{"formula": "stannite HgCu2GeTe4", "sg": "I-42m, #121", "xc": "r2SCAN+rVV10", "net spin moment [μ_B/atom]": 0.00}
{"formula": "orthorhombic LaInO3", "sg": "Pnma", "xc": "r²SCAN", "net spin moment [μ_B/atom]": 0.00}
{"formula": "TiGa4O8", "sg": "C2/m, #12", "xc": "HSE06", "net spin moment [μ_B/atom]": 0.00}
{"formula": "ZnZr2As", "sg": "P2_1/m, #11", "xc": "r²SCAN", "net spin moment [μ_B/atom]": 0.00}
{"formula": "ZnHg2S3", "sg": "Cmc2_1, #36", "xc": "r2SCAN+rVV10", "net spin moment [μ_B/atom]": 0.00}
{"formula": "As2Te2S", "sg": "C2/m, #12", "xc": "rev-vdW-DF2", "net spin moment [μ_B/atom]": 0.00}
{"formula": "Th3GeSi", "sg": "Cmmm", "xc": "r²SCAN", "net spin moment [μ_B/atom]": 0.00}
{"formula": "Pb3Rh2", "sg": "R-3c, #167", "xc": "r²SCAN", "net spin moment [μ_B/atom]": 0.00}
{"formula": "ScMnBi2O6", "sg": "C2/c, #15", "xc": "HSE06", "net spin moment [μ_B/atom]": 0.00}
{"formula": "Ni2W", "sg": "Immm, #71", "xc": "r²SCAN", "net spin moment [μ_B/atom]": 0.00}
{"formula": "Mg2SnSiN4", "sg": "I-42m", "xc": "r2SCAN+rVV10", "net spin moment [μ_B/atom]": 0.00}
{"formula": "P2O3F4 (diphosphoryl tetrafluoride)", "sg": "Pcca, #54", "xc": "HSE06+D3", "net spin moment [μ_B/atom]": 0.00}
{"formula": "MnBa3N3", "sg": "P6_3/m, #176", "xc": "r²SCAN", "net spin moment [μ_B/atom]": 0.00}
{"formula": "YFe2Si2", "sg": "I4/mmm", "xc": "GGA-PBEsol", "net spin moment [μ_B/atom]": 0.00}
{"formula": "zincblende beryllium telluride", "xc": "r2SCAN+rVV10", "net spin moment [μ_B/atom]": 0.00}
{"formula": "Hf6FeGa2", "sg": "P-62m", "xc": "r²SCAN", "net spin moment [μ_B/atom]": 0.00}